First-principles data

- As4S2Se2Br3Cl (Pm): LDA (remark: doubtful: it includes the strain energy of another functional's geometry) enthalpy of mixing ΔH_mix from the P21/m end members As2SSeBr2 and As2SSeCl2 0.482 meV atom⁻¹